{"formula": "orthorhombic CaVO3", "xc": "r2SCAN+U", "ΔHf [eV/atom]": -2.94}
{"formula": "scheelite-type SrMoO4", "case": "C dopant on an O site (C_O)", "xc": "HSE06", "remark": "further charges may be stable", "E(0/−) - E_VBM [eV]": 3.93, "E_CBM - E(0/−) [eV]": 1.31, "E(−/2−) - E_VBM [eV]": 4.28, "E_CBM - E(−/2−) [eV]": 0.97}
{"formula": "(As0.9585Ni0.0415)2Se3", "sg": "P21/c", "case": "chemically disordered alloy", "xc": "r2SCAN+rVV10", "ΔHf [eV/atom]": -0.12}
{"formula": "AuAl(100) slab", "sg": "P21/m", "case": "top layer Al, then Au", "xc": "r²SCAN", "Δz of surface Al (positive away from the slab center) [Å]": -0.23}
{"formula": "Sn2O(CN2)", "sg": "Pccn", "case": "In dopant on a Sn site (In_Sn)", "xc": "HSE06", "remark": "further charges may be stable", "E(+/0) - E_VBM [eV]": 0.24, "E_CBM - E(+/0) [eV]": 1.75, "E(0/−) - E_VBM [eV]": 0.33, "E_CBM - E(0/−) [eV]": 1.66}
{"formula": "Cu2AuGa(010) slab", "sg": "Pmmn", "case": "top layer AuGa, then 2 Cu", "xc": "r²SCAN", "electron work function [eV]": 4.64}
{"formula": "Hf3GeO8", "sg": "P-43m", "case": "(111) surface, ending in O over 3 O and, on the other side, ending in 3 O over O", "xc": "r²SCAN", "mean surface energy γ [J m⁻²]": 1.46, "position of filled surface states above the valence band edge [eV]": 0.86, "bulk CBM minus lowest unoccupied surface-state energy [eV]": 0.41, "average of the principal surface stresses (mean of both faces, tension positive) [N/m]": 3.3}
{"formula": "ScFe4Al(100) slab", "sg": "F-43m", "case": "top layer a half-occupied layer of Sc, then 2 Fe", "xc": "r²SCAN", "atom-projected moment m of the Sc atoms closest to the surface [Bohr magnetons]": 0.50, "atom-projected moment m of the Fe atoms closest to the surface [Bohr magnetons]": 2.82}
{"formula": "BaZr0.5Nb0.5O3", "sg": "Pm-3m", "case": "chemically disordered alloy", "xc": "r²SCAN", "mixing enthalpy [meV atom⁻¹]": 15.5, "ΔH_mix/[x(1 − x)] [eV per shared site]": 0.310, "total spin moment per atom [μB/atom]": 0.04, "D_calc [g/cm^3]": 6.43, "volume in excess of the Vegard's law prediction [%]": 0.1}
{"formula": "α-quartz SiO2", "case": "C–H complex (C_O–H_i)", "xc": "PBE0", "E(+/0) - E_VBM [eV]": 1.98, "E(0/−) - E_VBM [eV]": 5.55}
{"formula": "Ca3Ge4", "sg": "P63/m", "case": "B dopant on a Ge site (B_Ge), site 2d at 2/3 1/3 0.25", "xc": "HSE06", "E(0/−) - E_VBM [eV]": 0.02, "E_CBM - E(0/−) [eV]": 0.68}
{"formula": "SrLaMgTaO6", "sg": "Pc", "case": "Y dopant on a Sr site (Y_Sr), in the growth that favours it most", "xc": "r2SCAN with HSE06 band edges", "remark": "further charges may be stable", "defect formation energy of the +1 charge state for EF at the valence band edge [eV]": -3.82, "defect formation energy of the 0 charge state for EF at the valence band edge [eV]": 1.01}
{"formula": "BaCaAu2In2(10-10) slab", "sg": "P-3m1", "case": "top layer BaCa, then AuIn", "xc": "r²SCAN", "electron work function [eV]": 2.40}
{"formula": "Na3ScF6", "sg": "P21/c", "case": "interstitial H", "xc": "HSE06", "E(+/−) - E_VBM [eV]": 6.56, "E_CBM - E(+/−) [eV]": 2.77}
{"formula": "ZnRhF6(0001) slab", "sg": "R-3", "case": "top layer 3 F, then Rh", "xc": "r²SCAN", "electron work function [eV]": 8.92}
{"formula": "Sr2RuO5(101) slab", "sg": "Pnma", "case": "top layer 2 O, then Sr, O and Sr2RuO3", "xc": "r²SCAN", "atom-projected moment m of the Ru atoms closest to the surface [Bohr magnetons]": 0.45}